Computed values

rutile GeO₂ (space group P4₂/mnm, No. 136), substitutional Sc on the Ge site (Sc_Ge), charge 0, spin 1/2, about Cs symmetry, nucleus: Sc with 6 O at 1.96 to 2.16 Å, part of the defect, 2.16 Å from the atom with the most spin by PBEsol on HSE06 geometries (remark: not checked against measurements) -> CQ(⁴⁵Sc) -20.0 MHz
AlN, vacancy–Sc defect pair (v_Al–Sc_Al), charge -1, spin 1, about Cs symmetry, nucleus: Sc with 5 N at 1.96 to 2.73 Å, part of the defect, 4.32 Å from the atom with the most spin by r2SCAN on HSE06 geometries (remark: not checked against measurements) -> CQ(⁴⁵Sc) -29.0 MHz
hafnon (HfSiO₄), substitutional Sc on the Hf site (Sc_Hf), charge 0, spin 1/2, about C1 symmetry, nucleus: Sc with 8 O at 2.08 to 2.71 Å, part of the defect, 2.71 Å from the atom with the most spin by r2SCAN on HSE06 geometries (remark: not checked against measurements; a lower, rearranged state exists) -> CQ(⁴⁵Sc) -20.3 MHz
HfZrO₄ (space group Pc, No. 7), H–Sc defect pair (Hᵢ–Sc_Hf), polar orthorhombic phase, Hf and Zr in alternate (001) planes, charge -1, spin 1/2, about C1 symmetry, nucleus: Sc with 7 O at 2.10 to 2.32 Å and 1 H at 2.36 Å, part of the defect, 3.77 Å from the atom with the most spin by PBEsol on HSE06 geometries (remark: not checked against measurements; this charge is never the stable one) -> CQ(⁴⁵Sc) -8.37 MHz
m-HfO₂, Sc–S defect pair (Sc_Hf–S_O), charge 0, spin 1/2, on the O site with 3 Hf at a mean 2.08 Å, about C1 symmetry, nucleus: Sc with 6 O at 2.06 to 2.39 Å and 1 S at 2.41 Å, part of the defect, 2.41 Å from the atom with the most spin by DD-PBE0 on HSE06 geometries (remark: not checked against measurements; this charge is never the stable one) -> CQ(⁴⁵Sc) 19.8 MHz